Computed values

Compound	Symmetry	Case	Theory	Remark	Result
Sr2K2AsPO8	Amm2, #38	-	M11-L	doubtful	reciprocal of the direction-averaged inverse hole effective mass 7.801 m_e
double perovskite Sr2AlTaO6	Fm-3m, #225	-2.4% uniaxial strain along [001]	GLLB-SC	-	computed smallest direct gap 6.206 eV